Computed values

Within r²SCAN on r²SCAN+rVV10 geometries, an O atom (in a molecule with no bond to the surface; bonded to H and C; donating an H bond to O) of intact adsorbed EtCOOH on α-cristobalite SiO2(101) with 2.4 OSiMe3 and 2.4 OH per nm² (coverage 0.61 per nm²) (remark: one of several forms of this termination; at best metastable, as a reacted form is lower) is found to have a ground-state Bader charge of O of -1.27 e, a Bader charge of O with the core hole (hole charge included) of -0.79 e and a Bader electron gain ΔN of the adsorbate in response to core ionization (overestimates the transferred charge) of 0.11.
Within r²SCAN on r²SCAN+rVV10 geometries, a surface O atom (bonded to Ga, and to Si of the adsorbate; 0.1 Å below the adsorbate-free surface's top heavy atom) beside the adsorbed product of the step O-H* + SiH3(NiPr2) → O-SiH3* + HNiPr2 on GaAs(110) with one OH adsorbed at each top-layer Ga site and one H at each top-layer As site (adsorbed at a surface density of 0.74 × 10¹⁴ per cm²) (remark: the surface is metastable, as it has a lower form; the product may have lower forms) is found to have a ground-state Bader charge of O of -1.48 e and a Bader charge of O with the core hole (hole charge included) of -0.87 e.
Within DFT-r2SCAN, F_O-La_Hf in ordered Hf₀.₅Zr₀.₅O₂ in Pc (polar orthorhombic, layer-by-layer Hf/Zr ordering on (001), defect charge 0, O site (nearest neighbors: 2 Hf at 2.04–2.13 Å, 1 Zr at 2.17 Å)) is found to have a Bader charge on a single O atom at 2.2 Å from the defect centre of -1.35 e, a Bader charge on a single O atom at 2.3 Å from the defect centre of -1.31 e, a Bader charge on a single O atom at 2.5 Å from the defect centre of -1.31 e, a Bader charge on a single O atom at 2.7 Å from the defect centre of -1.33 e, a Bader charge on a single Zr atom at 2.8 Å from the defect centre of 2.67 e and a Bader charge on a single O atom at 2.9 Å from the defect centre of -1.33 e.
Within DFT-r2SCAN, Al_Si-Al_Si in zircon-type hafnium orthosilicate (charge 0, atom: O with 1 O at 1.49 Å, 1 Al at 1.85 Å and 1 Hf at 2.12 Å, 1.9 Å from the defect) is found to have a ground-state Bader charge of O of -0.79 e and a defect-induced change in the Bader charge on oxygen of 0.69 e.
Within r²SCAN on r²SCAN+rVV10 geometries, an O atom (in H3OSi; bonded to H and Si, and to Hf of the surface) of the adsorbed product of the step O-SiH2(NHtBu)* + H2O → O-SiH2(OH)* + tBuNH2 (earlier: SiH2(NHtBu)2 binds at O-H and loses NHtBu as tBuNH2) on hydroxylated monoclinic HfO2(-111), with 2.3 terminal OH and 2.3 bridging OH per nm² (coverage 0.76 per nm²) (remark: the product may have lower forms) is found to have a ground-state Bader charge of O of -1.42 e, a Bader charge of O with the core hole (hole charge included) of -1.02 e and a Bader electron gain ΔN of the adsorbate in response to core ionization (overestimates the transferred charge) of 0.22.
Within r²SCAN on r²SCAN+rVV10 geometries, a surface O atom (bonded to 3 In, and to Si of the adsorbate; 0.2 Å above the adsorbate-free surface's top heavy atom) beside reacted SiH2I2 (split into H2ISi (on O) and I (on In)) on bare bixbyite In2O3(111) (coverage 0.56 per nm²) (remark: other products may be lower) is found to have a ground-state Bader charge of O of -1.51 e and a Bader charge of O with the core hole (hole charge included) of -0.91 e.
(111) cleavage with O occupying interstitial sites on the fracture plane in cobalt disilicide in Fm-3m (fluorite-type structure, 2.05 O per nm² (1 per 4 primitive surface cells), charge-neutral cell, cleaved between atomic planes 1.53 Å apart, Si-terminated on both sides, O on the relaxed surface after cleavage) was studied in DFT-r2SCAN, where its net Bader charge of oxygen equals -1.36 e, its d_min(O-Si) equals 1.607 Å and its z(O) − z(topmost host atom) equals 1.00 Å.
F on O's site next to a vacancy of Ti in tetragonal SrTiO3 in I4/mcm (charge -3, on the O site with 2 Ti at 1.96 Å and 4 Sr at 2.67 to 2.85 Å, atom: O with 1 Ti at 1.78 Å and 4 Sr at 2.51 to 2.78 Å, 2.1 Å from the defect) was studied in DFT-r2SCAN, where its ground-state Bader charge of O equals -1.22 e and its defect-induced change in the Bader charge on oxygen equals 0.09 e.
Within r²SCAN on r²SCAN+rVV10 geometries, a surface O atom (bonded to 2 H and 2 La; donating 2 H bonds to O; 0.3 Å above the adsorbate-free surface's top heavy atom) beside reacted HCl (split into Cl (on La) and H (on O)) on hydroxylated (0001) slab of hexagonal La₂O₃ (OH coverage: 10.0 nm⁻²) (adsorbed at a surface density of 0.83 × 10¹⁴ per cm²) (remark: one of several forms of this termination; the surface is metastable, as it has a lower form; other products may be lower) is found to have a ground-state Bader charge of O of -1.37 e.
Within DFT-r2SCAN, a vacancy of O next to interstitial H in rutile TiO2 in P42/mnm (charge +1) (remark: the H fills the vacancy) is found to have a Bader charge on a single O atom at 4.0 Å from the defect centre of -1.16 e.
Within DFT-r2SCAN, one oxygen atom introduced into the amorphous W₅₀Si₂₀N₃₀ structure (individual cell, minimum-energy site, local environment: W at 2.04, 2.05, 2.07, 2.18 Å) (remark: a learned potential made the glass) is found to have a Bader effective charge of O of -1.19 e, an est. partial vol. of O of 2.2 Å³ and a maximum host-atom displacement d_max (found for tungsten) of 0.13 Å.
Within DFT-r2SCAN, P_Ge-V_O in alpha-quartz germania (defect charge of -1) (remark: the vacancy's electrons may be shared out unevenly) is found to have a Bader charge on a single O atom at 4.1 Å from the defect centre of -1.25 e, a Bader charge on a single O atom at 4.3 Å from the defect centre of -1.26 e, a ⟨q_Bader⟩ over 2 O atoms at 4.5 Å from the defect centre of -1.27 e, a Bader charge on a single O atom at 4.6 Å from the defect centre of -1.25 e and a ⟨q_Bader⟩ over 2 Ge atoms at 5.3 Å from the defect centre of 2.48 e.
A surface O atom (bonded to 3 Ti; 0.1 Å below the adsorbate-free surface's top heavy atom) beside reacted CF2 (turned into CHF2 (with H from the slab, on O)) on fully oxygen-covered TiN(111), with the O adatoms extending the N sublattice and a third of them carrying H (adsorbed at a surface density of 1.08 × 10¹⁴ per cm²) was studied in r²SCAN on r²SCAN+rVV10 geometries (remark: an idealized termination; other products may be lower), where its ground-state Bader charge of O equals -1.21 e and its Bader charge of O with the core hole (hole charge included) equals -0.80 e.
Br_O in beta-gallium(III) oxide in C2/m (charge +1, on the O site with 3 Ga at 1.84 to 1.94 Å, atom: O with 4 Ga at 1.89 to 2.08 Å, 3.0 Å from the defect) was studied in DFT-r2SCAN, where its ground-state Bader charge of O equals -1.30 e and its defect-induced change in the Bader charge on oxygen equals 0.01 e.
An added O atom (bonded to 2 Zr at 2.04 to 2.06 Å and 1 W at 2.07 Å; 1.9 Å into the orthorhombic Hf0.5Zr0.5O2 from the electrode's outer plane that the polarization points towards) at interstitial O (1.9 Å into the orthorhombic Hf0.5Zr0.5O2 from the electrode's outer plane that the polarization points towards) in a stack of slab of orthorhombic Hf₀.₅Zr₀.₅O₂ between the (001) faces of two tungsten electrodes, with a further 6.0 O atoms per square nanometre was studied in DFT-r2SCAN (remark: one small model of the interface; the stack has a lower, rebuilt form; includes a wider rearrangement of the stack), where its ground-state Bader charge of O equals -1.28 e and its change in the atom's electron count on creating its core hole, for bands within about 1 eV of the Fermi level equals -0.02.
Within DFT-r2SCAN, an O atom (bonded to 2 Hf at 1.89 to 2.12 Å and 1 Ta at 2.22 Å; 3.1 Å from the defect's centre; 2.0 Å into the monoclinic HfO2(001) from the electrode's outer plane) at Cl on O's site (2.2 Å into the monoclinic HfO2(001) from the electrode's outer plane) in a stack of monoclinic HfO₂(001) film with TaN(001) top and bottom electrodes (remark: one small model of the interface; the stack has a lower, rebuilt form) is found to have a ground-state Bader charge of O of -1.30 e and a change in the atom's electron count on creating its core hole, for bands within about 1 eV of the Fermi level of 0.01.
Within DFT-r2SCAN, Cl_O-Nb_Zr in m-zirconium dioxide (-2 charge state, on the oxygen site with 3 zirconium neighbors between 2.05 and 2.16 Å) is found to have a Bader charge on a single O atom at 3.4 Å from the defect centre of -1.33 e, a partial charge q from Bader analysis of one Zr atom 3.6 Å away from the defect center, the lower in signed value of 2 types there of 2.27 e, a Bader charge on a single Zr atom at 3.6 Å from the defect centre, the higher of 2 distinct values there of 2.59 e, a Bader charge on a single O atom at 3.6 Å from the defect centre of -1.31 e, a Bader charge on a single O atom at 3.7 Å from the defect centre of -1.31 e and a Bader charge on a single O atom at 3.8 Å from the defect centre of -1.37 e.
Within r²SCAN on r²SCAN+rVV10 geometries, a surface O atom (bonded to 2 H and Ta; donating an H bond to Cl, donating an H bond to O; 1.1 Å below the adsorbate-free surface's top heavy atom) beside reacted SiMe3Cl (split into C3H9Si (on O) and Cl (with no bond to the surface)) on a-Ta₂O₅ with OH coverage of 4.7 nm⁻² (adsorbed at a surface density of 0.79 × 10¹⁴ per cm²) (remark: one small patch, and a learned potential made the glass; the surface is metastable, as it has a lower form; other products may be lower) is found to have a ground-state Bader charge of O of -1.36 e and a Bader charge of O with the core hole (hole charge included) of -0.86 e.
V_Si-Hᵢ in zircon (ZrSiO₄) (charge -3, atom: O with 1 H at 0.98 Å and 2 Zr at 2.05 to 2.18 Å, 1.0 Å from the defect) was studied in DFT-r2SCAN, where its ground-state Bader charge of O equals -1.33 e and its defect-induced change in the Bader charge on oxygen equals 0.15 e.
An O atom (bonded to 3 Hf at 2.01 to 2.12 Å; 2.4 Å from the defect's centre; 3.2 Å into the monoclinic HfO2(001) from the electrode's outer plane) at interstitial H (0.9 Å outside the electrode's outer plane) in a stack of m-HfO₂(001) with TiN(111) top and bottom electrodes was studied in DFT-r2SCAN (remark: one small model of the interface), where its ground-state Bader charge of O equals -1.34 e and its change in the atom's electron count on creating its core hole, for bands within about 1 eV of the Fermi level equals 0.00.
An O atom (bonded to C, and to C of the surface; accepting an H bond from O) of intact adsorbed acetylacetone (enol) on bare diamond(100), with symmetric dimers (2×1) (coverage 0.99 per nm²) was studied in r²SCAN on r²SCAN+rVV10 geometries (remark: at best metastable, as a reacted form is lower), where its ground-state Bader charge of O equals -1.07 e, its Bader charge of O with the core hole (hole charge included) equals -0.64 e and its Bader electron gain ΔN of the adsorbate in response to core ionization (overestimates the transferred charge) equals 0.42.
Within DFT-r2SCAN, Hᵢ-Hᵢ in rhombohedral perovskite LAO (charge 0, atom: O with 2 Al at 1.91 Å and 4 La at 2.45 to 3.10 Å, 2.1 Å from the defect) is found to have a ground-state Bader charge of O of -1.54 e and a defect-induced change in the Bader charge on oxygen of 0.01 e.
A surface O atom (bonded to 2 Zn, and to Sn of the adsorbate; 0.2 Å above the adsorbate-free surface's top heavy atom) beside the adsorbed product of the step O-H* + SnMe(NMe2)3 → O-SnMe(NMe2)2* + HNMe2 on hydroxylated (0001) surface of wurtzite ZnO with 5.6 bridging OH groups per nm² (adsorbed at a surface density of 0.92 × 10¹⁴ per cm²) was studied in r²SCAN on r²SCAN+rVV10 geometries (remark: the slab has an unscreened polarization field; the product may have lower forms), where its ground-state Bader charge of O equals -1.27 e and its Bader charge of O with the core hole (hole charge included) equals -0.80 e.
An O atom (bonded to H and O) of intact adsorbed H2O2 on bare W(110) (coverage 0.88 per nm²) was studied in r²SCAN on r²SCAN+rVV10 geometries (remark: at best metastable, as a reacted form is lower), where its ground-state Bader charge of O equals -0.62 e, its Bader charge of O with the core hole (hole charge included) equals -0.57 e and its Bader electron gain ΔN of the adsorbate in response to core ionization (overestimates the transferred charge) equals 0.96.